HfZnN2 (No. 156) by r2SCAN meta-GGA => K_0 200 GPa
GaSiTe (R-3m) by r²SCAN+rVV10 => computed band-gap energy 0.77 eV
InLi6N3 (No. 9) by HSE06 hybrid DFT => computed band-gap energy 2.57 eV
Re2MgN4 (No. 3) by r2SCAN meta-GGA => computed E_g^dir 1.11 eV
La2Sb (I4/mmm) by r²SCAN+rVV10 => cell volume per atom 31.0 Å3/atom
Bi6Sr4Se13 (No. 11) by the study of doping limits (r²SCAN+rVV10, against HSE06's band edges) => CBM energy minus n-type Fermi-level pinning energy -0.27 eV, p-type doping limit above the VBM 0.39 eV, higher of the two doping limits, each measured into the gap from its band edge 0.39 eV
Tl2ThLi (No. 225) by BEEF-vdW => cell volume per atom 27.3 Å3/atom
LiPd2ScTe2 (P-4m2), (100) surface by r²SCAN+rVV10 (remark: may be polar) => surface energy per unit area 1.01 J/m2
InLiRb2F6 (No. 225) by r2SCAN meta-GGA => STH binding energy 1.56 eV, single-particle level of the hole polaron measured from the VBM 4.42 eV
2H-MoSe2 (P63/mmc) by DD-r²SCANH with spin-orbit coupling => energy by which the lowest direct gap exceeds the band gap with the DD-r2SCANH functional 0.39 eV
In5Bi3O12 (No. 110), spin polarisation off by r²SCANh => computed E_g^dir 3.86 eV, density 7.84 g/cm³
Heusler SnPd2Sc by r2SCAN meta-GGA => decomposition energy (negative if stable) -36 meV/atom, electronic density of states at the Fermi level N(E_F) 0.42 per eV per atom
Cr8Sr5KP8 (No. 38) by r²SCAN+rVV10 => computed band-gap energy 0.00 eV
Ta3BiSb2O12 (No. 15) by r2SCAN meta-GGA => cell volume per atom 13.8 Å3/atom
WSi (No. 129), H interstitial (H_i) by r2SCAN meta-GGA => binding energy E_b of one inserted H atom -0.62 eV, partial atomic volume of a single added H atom 2.8 Å³, change in total magnetization of the cell upon insertion of one H atom 0.00 μ_B
WTaHf2C4 (No. 194) by r2SCAN meta-GGA => density 13.95 g/cm³, energy of cohesion 8.16 eV atom⁻¹, electronic density of states at the Fermi level N(E_F) 0.226 per eV per atom
SnInCuPtIrHf3Sb (No. 156), (01-11) surface plane by r2SCAN meta-GGA (remark: may be polar) => surface energy per unit area 1.73 J/m2
Si33C31 (P3m1) by r2SCAN meta-GGA => formation enthalpy -0.25 eV atom⁻¹
Ru2Ca2O7 (No. 227) by r²SCAN+rVV10 => cell volume per atom 11.9 Å3/atom
MgSb2S4 (Pnma), Sn on Sb's site by r²SCAN+rVV10, against HSE06's band edges => defect donor level below the conduction band edge 1.20 eV, acceptor transition level relative to the valence band maximum 0.74 eV, depth of the deepest CTL from the closest band edge 0.74 eV
Hg4Ti2Hf (No. 139) by r2SCAN meta-GGA => shear modulus 39 GPa, Young's modulus 103 GPa
Ni20CsN4 (No. 123), (001) surface plane by RPBE => E_ads(H) from RPBE -0.02 eV
Ga2BeO4 (No. 148) by HSE06 hybrid DFT => computed E_g^dir 5.00 eV, computed E_gap with SO coupling 5.00 eV
Ga6Pb5O14 (No. 36) by r2SCAN meta-GGA => formation enthalpy -1.70 eV atom⁻¹
Sb2SiO5 (P21/c) by r2SCAN meta-GGA => cell volume per atom 17.5 Å3/atom
Bi7Y8CaTe24 (No. 160) by r2SCAN meta-GGA => density 6.02 g/cm³, decomposition energy (negative if stable) 67 meV/atom, energy of cohesion 3.63 eV atom⁻¹, electronic density of states at the Fermi level N(E_F) 0.30 per eV per atom
TiGe2F8 (No. 12) by r²SCAN+U+rVV10 => formation enthalpy -2.81 eV atom⁻¹
Al4Ag3TlO12 (No. 204) by HSE06 hybrid DFT => computed band-gap energy 2.45 eV
Er2ZnSe4 (R-3m), neutral Se vacancy by r2SCAN meta-GGA (remark: 4f moments left out) => net magnetic moment of the vacancy supercell relative to the pristine supercell 0.00 μ_B
Mg2Cu3Ge (P63/mmc), (10-13) surface by r2SCAN meta-GGA => surface energy per unit area 1.25 J/m2
CoFeTaHfAs2 (No. 31) by r2SCAN meta-GGA => formation enthalpy -0.58 eV atom⁻¹
Sn4Zn3CdN8 (No. 81) by HSE06 hybrid DFT => computed E_gap with SO coupling 1.01 eV